Computed values

Ca6O4S4V (I4/mmm) was studied in BLYP, where its net magnetic moment equals 0.07 μB per atom.
Within DFT (PBEsol), Zn_Si (q = 0) (site 1 of 3) in La2Rh3Si4Zn (P-4m2) (periodic cell with 40 atoms) is found to have a density of states within about 0.4 eV of the Fermi level of 0.641 states/eV per atom.
GaHRbSb (P3m1) was studied in DFT (r2SCAN), where its lattice constant a equals 4.395 Å and its lattice constant c equals 6.302 Å.
A (100) slab of CoFePt (I4mm) (4.0 Å slab) was studied in hybrid DFT (HSE06), where its density of states within about 0.2 eV of the Fermi level equals 0.285 states/eV per atom, its spin polarisation near the Fermi level equals -7.11 % and its largest spin moment on one atom equals 3.420 μB.
A (100) slab of Mo2NbW (Immm) (7.9 Å slab) was studied in hybrid DFT (HSE06), where its density of states within about 0.2 eV of the Fermi level equals 0.633 states/eV per atom.
Within r2SCAN+D4, Ac2S2Te (P-3m1) is found to have a formation energy of -2.44 eV per atom.
Within MACE-MPA-0 (machine-learned potential), Ac2O4Zn (I4/mmm) is found to have a volume of 15.1 Å³ per atom.
Within r2SCAN+SOC, V_W (q = 0) in Ir2NbW (Pmmm) (vs. pure elements, 32 atoms/cell) (remark: doubtful: it includes the strain energy of another functional's geometry) is found to have a formation energy of 2.77 eV.
Within SG4, a (10-10) film of MgCu3Zn2 (about 11 Å thick) is found to have a work function of 4.18 eV.
Within hybrid DFT (HSE06), Se_S (q = 0) (site 1 of 3) in S5SeZn6 (C2) (vs. pure elements, 36 atoms/cell) is found to have a formation energy of 0.24 eV.
V_Zr (q = 0) in Sb2Sc2YZr (I4mm) (periodic cell with 30 atoms) was studied in WC, where its density of states within about 0.4 eV of the Fermi level equals 1.124 states/eV per atom.
Within DFT (PBEsol), a sheet of ZrTiSe4 is found to have a work function of 5.35 eV.
Within v2-sregTM, EuCoRuSi2 (I-4m2) is found to have a density of states within about 0.4 eV of the Fermi level of 1.331 states/eV per atom, a spin polarisation near the Fermi level of 64.68 % and a largest spin moment on one atom of 6.347 μB.
Within r2SCAN+rVV10, O_Cl (next to 1 Mg and 2 Mn) in a sheet of Cl6Mg2Mn (substituted fraction x = 1/18) (remark: doubtful) is found to have an ionization potential of 6.52 eV.
A (100) slab of Al2As3In (Pmn21) (8.2 Å slab) was studied in DFT (r2SCAN), where its electron affinity equals 3.94 eV.
A (11-20) slab of CoNi3Ru2 (P3m1) (3.9 Å slab) was studied in DFT (PBEsol), where its net magnetic moment equals 0.57 μB per atom.
Within hybrid DFT (HSE06), a (110)-oriented film of AgInLaSr (thickness ≈ 8 Å, Ga substituted for the outermost In) is found to have a density of states within about 0.2 eV of the Fermi level of 0.579 states/eV per atom.
Hg substituting for Cu in Cu2MnGeS4 (I-42m) (1 in 8) was studied in MACE-MPA-0+D3(BJ) (machine-learned potential), where its substitution energy equals 0.95 eV.
Within hybrid DFT (HSE06), Co2Si3 (P-3m1) is found to have a density of states within about 0.2 eV of the Fermi level of 0.216 states/eV per atom.
AlC2PV4 (P-6m2) was studied in DFT (r2SCAN), where its lattice constant a equals 2.975 Å and its lattice constant c equals 11.96 Å.
Within DFT (r2SCAN), a (100) slab of Co2Pt (Pnma) (5.1 Å slab) is found to have a mean distance to the nearest neighbour of 2.406 Å, a distance between the film's outermost nuclei of 3.947 Å and a shortest distance between two atoms of 2.346 Å.
Pd substituting for Mg in akimotoite (MgSiO3) (R-3) (1 in 8) was studied in mBEEF (remark: doubtful: it includes the strain energy of another functional's geometry), where its substitution energy equals 6.61 eV.
Within DFT (r2SCAN), V_Pd (q = 0) in Mg5PdZn2 (Fmmm) (periodic cell with 32 atoms) is found to have a mean outward shift of the defect site's first shell of neighbours of 0.088 Å and a largest shift of a host atom of 0.121 Å.
Within r2SCAN+SOC, a (100) slab of CaGaGeRh2 (I4mm) (8.3 Å slab) is found to have a work function of 4.15 eV.